Calculated properties

Within r2SCAN, the nitrogen vacancy with an added fluorine atom near the interface of Al2SiO5 deposited on GaN(0001) (1.5 Å deep in GaN, interface 1, Ga-face (0001) GaN/Al2SiO5) (remark: one site in one model; the defect moves or rebonds away from this site; its depth differs with its charge; not checked against measurements) is found to have a binding energy (positive if bound) relative to a free F atom (Fermi level at the CBM of GaN) of 4.89 eV.
Within harmonic transition-state theory on r2SCAN+rVV10//rev-vdW-DF2, the reaction Si2H6* → SiH3SiH2* + H* on Si-terminated MnP-type RhSi(011) (axes b < a < c) (remark: the same calculation in rev-vdW-DF2 missed its lab check on barriers; further bonds break past the saddle) is found to have a log10 of the forward rate constant in s⁻¹ (200 °C) of 13.0, a log10 of the forward rate constant in s⁻¹ (300 °C) of 13.1 and a log10 of the forward rate constant in s⁻¹ (400 °C) of 13.1.